Q: What does RPBE//r2SCAN+rVV10 give for the reaction WCl5 → WCl4* + Cl* (dissociative adsorption) on clean (111) surface of Ag (1.15 nm² cell) (remark: not checked against measurements)?
A: The E_ads of the unreacted molecule (negative = bound) is 0.42 eV, the reaction energy from separated reactants to product is 0.67 eV and the reaction energy for the lowest-energy site found, from separated reactants to product is 0.69 eV.

Q: What does r2SCAN+rVV10 give for the reaction Sb(CH3)3(g) → Sb(CH3)2* + CH3* (dissociative adsorption; Sb(CH3)2 goes to the P atom and CH3 to the Ga atom) at the two atoms of one dimer (bare Ga and bare P) on clean GaP (001) 2×4 mixed-dimer structure (2.36 nm² cell) (remark: not checked against measurements)?
A: The binding energy of the reactant to the surface (negative if bound) is -0.96 eV and the reaction energy ΔE (separated reactants → product) is -1.21 eV.

Q: What does r2SCAN+rVV10 give for the etch step Cl2(g) → Cl (held as an anion, near the surface but with no covalent bond to it) + Cl (on the site's neighbour Si and the site's own Si), with the surface's Si-Si (the named bond) parted (the first reaction of Cl2 near the Si-Si back bond of (*Ge)(*Si)SiCl2; once the site has reacted with 1 Cl2; Ge in place of one of the site's Si neighbours) on Si(100)-(2×1), with one Cl on each dimer atom (1.18 nm² cell) (remark: not checked against measurements; includes the strain of a crowded layer)?
A: The adsorption energy ΔE_ads of the unreacted species (more negative = more strongly bound) is -0.22 eV and the product energy relative to the separated reactants is 0.25 eV.

Q: What does rev-vdW-DF2//r2SCAN+rVV10 give for the reaction B(CH3)3(g) → B(CH3)2* + CH3* (dissociative adsorption) at two bonded surface atoms (bare Ge and bare Ge) on H-terminated Ge(110) except at the reaction site (1.36 nm² cell) (remark: not checked against measurements)?
A: The E_ads of the unreacted molecule (negative = bound) is -0.33 eV and the reaction energy from separated reactants to product is -0.77 eV.